Q: What does r2SCAN give for MgZnO2 (space group P-4m2) (-2% uniaxial strain along [001])?
A: The a-axis length is 3.267 Å, the unit-cell parameter c is 4.412 Å, the theoretical density is 4.292 g/cm3, the average nearest-neighbor distance ⟨d_NN⟩ is 1.966 Å, the min. Mg–1NN distance is 1.961 Å and the maximum distance from Mg to its first-shell neighbors is 1.961 Å.

Task: estimate the PBEsol+U result for LaRuBiO6 (space group P312).
Answer: theoretical band gap E_g 0.3 eV

Q: What does mBJ give for InGa2AlSb4 (space group P-42m)?
A: The theoretical E_g (direct) is 0.794 eV.

Q: What does r2SCAN give for Mg2Ta2O7 (space group C2/m)?
A: The effective mass of electrons is 1.86 m_e.